According to DFT-PBE, tetragonal CaWO4 has a length of lattice vector a of 5.315 Å, a unit-cell parameter c of 11.52 Å, a density ρ of 5.875 g/cc, an average distance from each atom to its closest neighbor of 1.919 Å and a smallest interatomic separation of 1.809 Å. Measurements on it find a = 5.24, c = 11.38 Å (scheelite) and a density of 6 g/cm³ (scheelite, specific gravity).
According to DFT-PBEsol, F substituting for O (site 2 of 6) in HgZnSeSO8 [Pm] (1 in 16) has a length of lattice vector a of 5.102 Å, a b-axis lattice constant of 6.237 Å, a unit-cell parameter c of 4.989 Å, a mean distance between the dopant and the closest atom of 2.209 Å and an atomic volume change ΔΩ/Ω_0 of 4.134 %.
At the PBE+D3(BJ) level, a chlorine atom occupying a sulfur lattice site (next to 1 Pt and 2 Sn) in SnPtS4 [#10] (1 in 16) shows a length of lattice vector a of 5.331 Å, a b-axis lattice constant of 3.634 Å, a unit-cell parameter c of 6.264 Å, an average distance from the dopant site to its 3 nearest neighbors of 2.733 Å and an atomic volume change ΔΩ/Ω_0 of 0.664 %.
At the DFT-PBE level, InGaSb2 [P3m1] shows a length of lattice vector a of 4.531 Å, a unit-cell parameter c of 7.479 Å, a density ρ of 5.345 g/cc, an average distance from each atom to its closest neighbor of 2.745 Å and a smallest interatomic separation of 2.704 Å.